First-principles data

r2SCAN+rVV10 run on Cs single atom + V_S(top) in free-standing 1T-HfS₂ monolayer, at the site where it settles coming from above, 47 atoms per repeat unit of the sheet finished: highest filled level relative to the vacuum (on the atom's side) = -4.01 eV, lowest empty level relative to the vacuum (on the atom's side) = -3.92 eV
r2SCAN+rVV10 run on single Sr atom on freestanding GaS monolayer with one S vacancy in the top S layer, at the site where it settles coming from above, 63 atoms per repeat unit of the sheet finished: highest filled level relative to the vacuum (on the atom's side) = -4.21 eV, lowest empty level relative to the vacuum (on the atom's side) = -2.73 eV
r2SCAN+rVV10 run on one Sr atom on free-standing monolayer 1H-MoS2 with O in place of both S atoms of one column, where it lands, in a periodic sheet of 81 atoms (remark: the spin state depends on the k-mesh) finished: highest filled level relative to the vacuum (on the atom's side) = -3.42 eV, lowest empty level relative to the vacuum (on the atom's side) = -3.19 eV
HSE06+rVV10 on r2SCAN+rVV10 geometries run on single Hf atom on free-standing ML 1H-MoTe₂ with one empty Te column, adsorption geometry, 61-atom sheet under periodic boundary conditions finished: highest filled level relative to the vacuum (on the atom's side) = -4.98 eV, lowest empty level relative to the vacuum (on the atom's side) = -3.68 eV
r2SCAN+rVV10 run on single calcium atom on free-standing monolayer 1H-MoS₂ with O in place of both S atoms of one column, adsorption geometry, 81-atom sheet under periodic boundary conditions (remark: the spin state depends on the k-mesh) finished: highest filled level relative to the vacuum (on the atom's side) = -3.61 eV, lowest empty level relative to the vacuum (on the atom's side) = -3.38 eV
HSE06+rVV10 on r2SCAN+rVV10 geometries run on single Re atom on free-standing ML 1H-MoTe₂ with one empty Te column, adsorption geometry, 61-atom sheet under periodic boundary conditions finished: highest filled level relative to the vacuum (on the atom's side) = -5.12 eV, lowest empty level relative to the vacuum (on the atom's side) = -4.12 eV
HSE06+rVV10 on r2SCAN+rVV10 geometries run on single Zr atom on freestanding monolayer 1H-MoSe₂ with one Mo and its six coordinating Se atoms removed, adsorption geometry, 74-atom sheet under periodic boundary conditions finished: highest filled level relative to the vacuum (on the atom's side) = -5.72 eV, lowest empty level relative to the vacuum (on the atom's side) = -5.25 eV
r2SCAN+rVV10 run on Sr adatom on free-standing 1L 1H-MoTe₂ with one V_Mo point defect, adsorption geometry, 62-atom sheet under periodic boundary conditions (remark: the spin state depends on the k-mesh) finished: highest filled level relative to the vacuum (on the atom's side) = -3.72 eV, lowest empty level relative to the vacuum (on the atom's side) = -3.43 eV
HSE06+rVV10 on r2SCAN+rVV10 geometries run on one Ca atom on a perfect GaS monolayer without a substrate, adsorption geometry, 64-atom sheet under periodic boundary conditions finished: highest filled level relative to the vacuum (on the atom's side) = -4.38 eV, lowest empty level relative to the vacuum (on the atom's side) = -2.43 eV
HSE06+rVV10 on r2SCAN+rVV10 geometries run on one Ta atom on free-standing pristine monolayer h-BN, at 4% biaxial tension, where it lands, in a periodic sheet of 72 atoms finished: highest filled level relative to the vacuum (on the atom's side) = -4.40 eV, lowest empty level relative to the vacuum (on the atom's side) = -2.46 eV
r2SCAN+rVV10 run on Cd single atom on pristine 1T-phase PtS₂ monolayer, free-standing, adsorption geometry, 48-atom sheet under periodic boundary conditions finished: highest filled level relative to the vacuum (on the atom's side) = -5.45 eV, lowest empty level relative to the vacuum (on the atom's side) = -4.29 eV